Al₂NP (112̄0) [P3m1], 7.0 Å thin film by LDA -> electron affinity 3.83 eV
monoclinic ZrO2 [P21/c], (010) surface, 7.8 Å film by PBEsol -> electron affinity 1.51 eV; vs measured: ZrO2 (phase not stated): electron affinity 2.5 eV
CaCuP [P63/mmc], (11-20) surface, 4.0 Å film by optB88-vdW -> electron affinity 2.60 eV
Rb₃BrI₂ (110) [P4/mmm], 12.1 Å thin film by vdW-DF-C09 -> electron affinity 1.21 eV